Simulation summary

[r²SCAN] Cs2NaFe3O6 (cesium sodium iron oxide) [P21, No. 4]: total magnetic moment per atom = 0.00 μ_B/atom
[GGA-PBE] Ti-Co-Al compound Ti3CoAl8 [C2/m, No. 12]: total magnetic moment per atom = 0.00 μ_B/atom